trigonal Ga₄S₃Se (space group P3m1) (under biaxial strain of +1.5% in the (0001) plane, other dimensions fixed) was studied in PBE0@PBE, where its calculated direct band gap equals 2.534 eV. Within WC, SbF3 (space group Fm-3m) is found to have a calculated direct band gap of 3.407 eV. α-lithium oxide was studied in GW (G0W0 from PBE), where its calculated direct band gap equals 7.848 eV. Within GW (G0W0 from PBEsol), tetragonal Au₂S₄W (space group P-42m) (ε_[110] = -1.5%, uniaxial) is found to have a calculated direct band gap of 1.741 eV. Cd3SeTe2 (space group P3m1) (at 1.5 GPa) was studied in PBEsol+D3(BJ), where its calculated direct band gap equals 0.341 eV. trigonal CdHgS₃Zn (space group P3m1) ((0001) biaxial strain, ε = -2.4%) was studied in WC, where its calculated direct band gap equals 0.364 eV. A sheet of Pb2SSe (+1% uniaxial strain along a shortest lattice vector) was studied in GLLB-SC, where its calculated direct band gap equals 2.322 eV. Within DFT-PBE, cubic Al₂AsSb (space group F-43m) ((001) biaxial strain, ε = -1%) is found to have a calculated direct band gap of 0.493 eV.